Simulation summary

CCHO(a) → HCO(a) + C(a) on the iridium (111) surface | harmonic transition-state theory on optB88-vdW//rev-vdW-DF2 (remark: the same calculation in rev-vdW-DF2 missed its lab check on barriers) | log10 k_fwd (s⁻¹) at 200 °C 4.1 | log10 k_fwd (s⁻¹) at 300 °C 5.4 | log10 k_fwd (s⁻¹) at 400 °C 6.4 | log10 of the reverse reaction rate per site in s⁻¹ at unit coverages and 300 °C 5.8
ring cleavage of surface-bound cyclo[C(C)CCC(C)CHCH] to give the open-chain species CCCHCHC(C)CC* on Ru(10-15) | harmonic transition-state theory on r²SCAN+rVV10//rev-vdW-DF2 (remark: the same calculation in rev-vdW-DF2 missed its lab check on barriers) | log10 k_fwd (s⁻¹) at 200 °C 0.2 | log10 k_fwd (s⁻¹) at 300 °C 2.6 | log10 k_fwd (s⁻¹) at 400 °C 4.3 | log10(k_−1/s⁻¹), reverse step, T = 300 °C -2.8
reaction Rh(Cp)* → Rh* + (Cp)* on Rh(111) | harmonic transition-state theory on rev-vdW-DF2 (remark: this method missed its lab check on barriers; DFT didn't follow the whole path) | log10 k_fwd (s⁻¹) at 200 °C 4.7 | log10 k_fwd (s⁻¹) at 300 °C 5.9 | log10 k_fwd (s⁻¹) at 400 °C 6.7 | log10 of the reverse reaction rate per site in s⁻¹ at unit coverages and 300 °C 7.3
CHC(C)O* fragmentation step giving CCO* + CH* on an Mo(110) slab | harmonic transition-state theory on optB88-vdW//rev-vdW-DF2 (remark: the same calculation in rev-vdW-DF2 missed its lab check on barriers) | log10 k_fwd (s⁻¹) at 200 °C 7.9 | log10 k_fwd (s⁻¹) at 300 °C 8.8 | log10 k_fwd (s⁻¹) at 400 °C 9.5 | log10 of the reverse reaction rate per site in s⁻¹ at unit coverages and 300 °C 0.7
reaction Ta(HN(CH3)2)(N(CH3)2)N* → Ta(N(CH3)2)N* + HN(CH3)2* on N-terminated ε-TaN(10-11) | harmonic transition-state theory on optB88-vdW//rev-vdW-DF2 (remark: the same calculation in rev-vdW-DF2 missed its lab check on barriers) | log10 k_fwd (s⁻¹) at 200 °C 1.1 | log10 k_fwd (s⁻¹) at 300 °C 3.5 | log10 k_fwd (s⁻¹) at 400 °C 5.1 | log10 of the reverse reaction rate per site in s⁻¹ at unit coverages and 300 °C 1.7
CH₃NCH* decomposition to CH₃NC* + H* on the Si termination of C49-TiSi₂(021) in the a < c < b cell setting | harmonic transition-state theory on RPBE//rev-vdW-DF2 | log10 k_fwd (s⁻¹) at 200 °C 3.8 | log10 k_fwd (s⁻¹) at 300 °C 5.3 | log10 k_fwd (s⁻¹) at 400 °C 6.4 | log10 of the reverse reaction rate per site in s⁻¹ at unit coverages and 300 °C 9.3
reaction Ir(acac)* + H* → Ir* + Hacac* on Al/Ir-terminated IrAl(110), Hacac: acetylacetone (enol), acac: acetylacetonate | harmonic transition-state theory on optB88-vdW//rev-vdW-DF2 (remark: the same calculation in rev-vdW-DF2 missed its lab check on barriers) | log10 of the forward reaction rate per site in s⁻¹ at unit coverages and 200 °C -4.0 | log10 of the forward reaction rate per site in s⁻¹ at unit coverages and 300 °C -1.1 | log10 of the forward reaction rate per site in s⁻¹ at unit coverages and 400 °C 1.0 | log10 of the reverse reaction rate per site in s⁻¹ at unit coverages and 300 °C 5.8
reaction SiH₃(a) → SiH₂(a) + H(a) on IrSi(011), Si termination, b < a < c axis convention | harmonic transition-state theory on optB88-vdW//rev-vdW-DF2 (remark: the same calculation in rev-vdW-DF2 missed its lab check on barriers; the saddle is mainly another motion than the bond's breaking; further bonds break past the saddle) | log10 k_fwd (s⁻¹) at 200 °C 7.7 | log10 k_fwd (s⁻¹) at 300 °C 8.6 | log10 k_fwd (s⁻¹) at 400 °C 9.2 | log10 of the reverse reaction rate per site in s⁻¹ at unit coverages and 300 °C 6.4
*C₂H₂ → *CHC + *H on the Al/Co-terminated CoAl(110) facet | harmonic transition-state theory on optB88-vdW//rev-vdW-DF2 (remark: the same calculation in rev-vdW-DF2 missed its lab check on barriers) | log10 k_fwd (s⁻¹) at 200 °C 2.4 | log10 k_fwd (s⁻¹) at 300 °C 4.5 | log10 k_fwd (s⁻¹) at 400 °C 5.9 | log10 of the reverse reaction rate per site in s⁻¹ at unit coverages and 300 °C 5.2 | log10 of the reactive sticking probability at 300 °C 0.0
dissociation of adsorbed AlHBr₂ into adsorbed AlHBr and Br on W(110) | harmonic transition-state theory on r²SCAN+rVV10//rev-vdW-DF2 (remark: the same calculation in rev-vdW-DF2 missed its lab check on barriers; the saddle is mainly another motion than the bond's breaking) | log10 k_fwd (s⁻¹) at 200 °C 11.4 | log10 k_fwd (s⁻¹) at 300 °C 11.5 | log10 k_fwd (s⁻¹) at 400 °C 11.6 | log10 of the reverse reaction rate per site in s⁻¹ at unit coverages and 300 °C 5.1 | log10 of the reactive sticking probability at 300 °C 0.0